Computed values

compound; symmetry; system; functional; work function φ [eV]
tetragonal Be2Pt2Mg(210); P4/mbm, tetragonal; -; r²SCAN; 3.92
Fe3Ni; P4/mmm; (110) surface; r²SCAN; 4.69
hexagonal ZrSc4P5(10-12); P63/mmc, hexagonal; -; r²SCAN; 3.83
orthorhombic TaYB4(010); Pbam, orthorhombic; -; r²SCAN; 4.35
NdMnB4; Pbam; (101) surface; r²SCAN; 3.53
orthorhombic W2TaB(101); Cmcm, orthorhombic; -; PBEsol; 4.78
orthorhombic Ga4In2Li(120); Fmmm, orthorhombic; -; r²SCAN; 3.98
cubic InCo2Sc(311); Fm-3m, cubic; -; r²SCAN; 3.93
Ta3B2; P4/mbm; (201) surface; r²SCAN; 4.45
PdGa; P213; (100) surface; r²SCAN; 4.46
tetragonal TcMo2(114); I4/mmm, tetragonal; -; r2SCAN+rVV10; 4.17
tetragonal tungsten digermanide(103); I4/mmm, tetragonal; -; r²SCAN; 4.45
Co2FeGa; Fm-3m; (110) surface; r²SCAN; 4.69
tetragonal GaZnMg2(210); I4/mcm, tetragonal; -; r²SCAN; 3.82
hexagonal RuTiP(10-11); P-62m, hexagonal; -; r2SCAN+rVV10; 3.88
CsAu4; Fmmm; (112) surface; r2SCAN+rVV10; 3.86